Simulation summary

RPBE//r²SCAN+rVV10 run on Ga-adatom-stabilized clean GaN(0001)-(2×2) surface, neutral Be atom on Ga's site, A = 1.05 nm² per surface cell (remark: r2SCAN+rVV10 missed its lab check; the polar slab has an unscreened field) finished: segregation energy from the fifth atomic layer to an adatom's place (negative if favourable) = 1.94 eV, segregation energy from the fifth atomic layer to the top atomic layer (a threefold site) (negative if favourable) = -0.79 eV, seg. energy (5th → 3rd atomic plane, negative if the 3rd is preferred) = -0.21 eV
r²SCAN+rVV10 run on Ga-adatom-stabilized clean GaN(0001)-(2×2) surface, neutral Ge atom on Ga's site, A = 1.05 nm² per surface cell (remark: this method missed its lab check; the polar slab has an unscreened field) finished: segregation energy from the fifth atomic layer to an adatom's place (negative if favourable) = -1.92 eV, segregation energy from the fifth atomic layer to the top atomic layer (a site that bears an adatom) (negative if favourable) = -1.23 eV, segregation energy from the fifth atomic layer to the top atomic layer (a threefold site) (negative if favourable) = -0.83 eV, seg. energy (5th → 3rd atomic plane, negative if the 3rd is preferred) = -0.45 eV
RPBE//r²SCAN+rVV10 run on In-adatom-stabilized clean InN(0001)-(2×2) surface, neutral Ga atom on In's site, A = 1.30 nm² per surface cell (remark: r2SCAN+rVV10 missed its lab check; its electronic state is in doubt) finished: segregation energy from the fifth atomic layer to an adatom's place (negative if favourable) = 1.03 eV, segregation energy from the fifth atomic layer to the top atomic layer (a threefold site) (negative if favourable) = -0.05 eV, seg. energy (5th → 3rd atomic plane, negative if the 3rd is preferred) = 0.02 eV
r²SCAN+rVV10 run on Ga-adatom-stabilized clean GaN(0001)-(2×2) surface, neutral Zn atom on Ga's site, A = 1.05 nm² per surface cell (remark: this method missed its lab check; the polar slab has an unscreened field) finished: segregation energy from the fifth atomic layer to an adatom's place (negative if favourable) = -0.43 eV, segregation energy from the fifth atomic layer to the top atomic layer (a site that bears an adatom) (negative if favourable) = -0.53 eV, segregation energy from the fifth atomic layer to the top atomic layer (a threefold site) (negative if favourable) = -0.67 eV, seg. energy (5th → 3rd atomic plane, negative if the 3rd is preferred) = -0.21 eV
ωB97M-V//r²SCAN+rVV10 run on Ga-adatom-stabilized clean GaN(0001)-(2×2) surface, neutral B atom on Ga's site, A = 1.05 nm² per surface cell (remark: r2SCAN+rVV10 missed its lab check) finished: segregation energy from the fifth atomic layer to an adatom's place (negative if favourable) = 0.95 eV, seg. energy (5th → 3rd atomic plane, negative if the 3rd is preferred) = -0.25 eV
rev-vdW-DF2//r²SCAN+rVV10 run on Ga-adatom-stabilized clean GaN(0001)-(2×2) surface, neutral Ca atom on Ga's site, A = 1.05 nm² per surface cell (remark: r2SCAN+rVV10 missed its lab check; includes a rearrangement of the surface; the dopant has lost some of that site's bonds; the polar slab has an unscreened field) finished: segregation energy from the fifth atomic layer to an adatom's place (negative if favourable) = -0.27 eV
HSE06-D3(BJ)//r²SCAN+rVV10 run on GaAs(111)B-2×2 free of foreign adsorbates, neutral C atom on As's site, A = 1.66 nm² per surface cell (remark: r2SCAN+rVV10 missed its lab check) finished: segregation energy from the fifth atomic layer to an adatom's place (negative if favourable) = -0.11 eV, segregation energy from the fifth atomic layer to the top atomic layer (a site that bears an adatom) (negative if favourable) = 0.08 eV, segregation energy from the fifth atomic layer to the top atomic layer (a threefold site) (negative if favourable) = -0.03 eV, seg. energy (5th → 3rd atomic plane, negative if the 3rd is preferred) = -0.32 eV
rev-vdW-DF2//r²SCAN+rVV10 run on Ga-adatom-stabilized clean GaN(0001)-(2×2) surface, neutral Al atom on Ga's site, A = 1.05 nm² per surface cell (remark: r2SCAN+rVV10 missed its lab check) finished: segregation energy from the fifth atomic layer to an adatom's place (negative if favourable) = 2.26 eV, segregation energy from the fifth atomic layer to the top atomic layer (a site that bears an adatom) (negative if favourable) = 0.63 eV, segregation energy from the fifth atomic layer to the top atomic layer (a threefold site) (negative if favourable) = 0.37 eV, seg. energy (5th → 3rd atomic plane, negative if the 3rd is preferred) = -0.09 eV
HSE06-D3(BJ)//r²SCAN+rVV10 run on GaAs(111)B-2×2 free of foreign adsorbates, neutral P atom on As's site, A = 1.66 nm² per surface cell (remark: r2SCAN+rVV10 missed its lab check) finished: segregation energy from the fifth atomic layer to an adatom's place (negative if favourable) = 0.25 eV, segregation energy from the fifth atomic layer to the top atomic layer (a site that bears an adatom) (negative if favourable) = 0.04 eV, segregation energy from the fifth atomic layer to the top atomic layer (a threefold site) (negative if favourable) = 0.18 eV, seg. energy (5th → 3rd atomic plane, negative if the 3rd is preferred) = -0.08 eV
RPBE//r²SCAN+rVV10 run on Ga-adatom-stabilized clean GaN(0001)-(2×2) surface, neutral Sn atom on Ga's site, A = 1.05 nm² per surface cell (remark: r2SCAN+rVV10 missed its lab check; includes a rearrangement of the surface; the polar slab has an unscreened field) finished: segregation energy from the fifth atomic layer to an adatom's place (negative if favourable) = -2.77 eV